## bare Si(100) in the p(2×2) buckled-dimer reconstruction, surface Si atom (bonded to 3 Si, and to F of the adsorbate; 0.3 Å below the adsorbate-free surface's top heavy atom; one of 2 alike) beside reacted octafluorocyclobutane (split into C4F6 (with no bond to the surface) and 2 × F (on Si)), coverage 0.85 per nm²
HSE06 ΔSCF on r2SCAN+rVV10 geometries results
remark: its lab check passed, but had no case like this; other products may be lower
BE(Si 2p3/2) relative to E_vac of the surface prior to adsorption (single-line experimental calibration): 105.32 eV
Si 2p3/2 CLS relative to the substrate component: 1.02 eV

## pristine NiSi(010) in the Pnma setting with b as the smallest lattice parameter, surface Si atom (bonded to 4 Ni and Si, and to C of the adsorbate; level with the adsorbate-free surface's top heavy atom; one of 2 alike) beside reacted GaMe3 (split into CH3Ga (on Ni and Si) and 2 × CH3 (on Si)), coverage 0.89 per nm²
r2SCAN ΔSCF on r2SCAN+rVV10 geometries results
remark: its lab check passed, but had no case like this; the thin slab distorts; the surface is metastable, as it has a lower form; other products may be lower
Si 2p3/2 XPS peak position on a Fermi-referenced binding-energy scale calibrated with one measured line: 99.30 eV
Si 2p3/2 CLS relative to the substrate component: -0.27 eV
initial-state part of BE(Si 2p3/2) − BE(substrate Si 2p3/2): -0.40 eV
final-state (screening) contribution to the Si 2p3/2 binding energy shift from the substrate line: 0.13 eV

## dried a-SiO2 slab with a free OH coverage of 1.4 nm⁻² and strained Si exposed at the surface, surface Si atom (bonded to 4 O, and to O of the adsorbate; 1.5 Å below the adsorbate-free surface's top heavy atom) beside intact adsorbed MeCHO, coverage 0.69 per nm²
HSE06 ΔSCF on r2SCAN+rVV10 geometries results
remark: its lab check passed, but had no case like this; one small patch, and a learned potential made the glass; the surface is metastable, as it has a lower form; at best metastable, as a reacted form is lower
BE(Si 2p3/2) relative to E_vac of the surface prior to adsorption (single-line experimental calibration): 109.66 eV
Si 2p3/2 CLS relative to the substrate component: 0.81 eV

## β-Si3N4(0001) surface with 6.0 NH2 and 6.0 NH groups per nm², Si atom (in C5H15N2Si; bonded to 2 N and C, and to N of the surface) of the adsorbed product of the step N-H* + SiMe2(NMe2)2 → N-SiMe(NMe2)2* + CH4, coverage 0.67 per nm²
HSE06 ΔSCF on r2SCAN+rVV10 geometries results
remark: its lab check passed, but had no case like this; the product may have lower forms
BE(Si 2p3/2) relative to E_vac of the surface prior to adsorption (single-line experimental calibration): 105.04 eV
Si 2p3/2 CLS relative to the substrate component: 0.37 eV